DFT results

Sc2Hf2Co3 [R-3m], niobium at the scandium position (Nb_Sc), 1 of 8 replaced / GGA-PBEsol / average DOS within approximately ±0.4 eV of the Fermi level: 0.763 states/eV per atom
ScTaAl4 [F-43m], hafnium at the scandium position (Hf_Sc), 1 of 4 replaced / HSE06 / average DOS within approximately ±0.4 eV of the Fermi level: 0.233 states/eV per atom
SrAcFeO4 [I4mm], zinc at the iron position (Zn_Fe), 1 of 5 replaced / GGA-PBEsol / average DOS within approximately ±0.4 eV of the Fermi level: 0.287 states/eV per atom / spin polarisation near the Fermi level: -27.99 % / total magnetic moment per cell: 14.47 μB / largest atomic spin magnetic moment: 2.857 μB
Ti2PtCuAl2 [P-6m2], hafnium at the titanium position (Hf_Ti), 1 of 16 replaced / GGA-PBEsol / average DOS within approximately ±0.4 eV of the Fermi level: 0.746 states/eV per atom
Y4SbAsSe2 [P2/m] / HSE06 / average DOS within approximately ±0.4 eV of the Fermi level: 0.293 states/eV per atom
HfZr4TiN6 [Pm], carbon at the nitrogen position (C_N) (next to 2 Ti and 4 Zr), 1 of 12 replaced / HSE06 / average DOS within approximately ±0.4 eV of the Fermi level: 0.277 states/eV per atom
La2Ir4AsP3 [P-4m2], neutral iridium vacancy defect (Vac_Ir) (site 3 of 3), 30-atom host supercell / r2SCAN+D3(BJ)-ATM / average DOS within approximately ±0.4 eV of the Fermi level: 0.446 states/eV per atom
tetrataenite (NiFe), niobium at the nickel position (Nb_Ni), 1 of 16 replaced / GGA-PBEsol / average DOS within approximately ±0.4 eV of the Fermi level: 0.894 states/eV per atom / spin polarisation near the Fermi level: -25.94 % / largest atomic spin magnetic moment: 2.542 μB